Zr9N10 (R-3m, rhombohedral) by r²SCAN => density 6.98 g/cc, signed distance to the hull of all other phases (positive above) 116 meV/atom, cohesive energy (E_coh) 7.00 eV/atom, DOS(EF) 0.12 per eV per atom
ZnWO4 (P2/c) by r²SCAN => density 7.91 g/cc, signed distance to the hull of all other phases (positive above) -54 meV/atom, cohesive energy (E_coh) 5.61 eV/atom; vs measured: density 7.87 g/cm³
CuSbTe (P1) by r²SCAN => density 6.35 g/cc, cohesive energy (E_coh) 2.88 eV/atom, DOS(EF) 0.525 per eV per atom
Li10Zn21Ga6TeO38 (P3, trigonal) by r²SCAN => density 4.98 g/cc, signed distance to the hull of all other phases (positive above) 34 meV/atom, cohesive energy (E_coh) 4.11 eV/atom
Zr2AsN2 (C2/c, monoclinic) by r²SCAN => density 5.95 g/cc, signed distance to the hull of all other phases (positive above) 38 meV/atom, cohesive energy (E_coh) 6.29 eV/atom
Zn23GeMo8N32 (P1, triclinic), spin-restricted by r2SCANh => density 5.96 g/cc
Ba5Co5O13F (Cc, monoclinic) by r2SCAN+U => density 5.85 g/cc, signed distance to the hull of all other phases (positive above) 13 meV/atom
Sr5Cu12ZrSi6Se24 (C2, monoclinic) by r2SCANh => density 5.02 g/cc, signed distance to the hull of all other phases (positive above) 100 meV/atom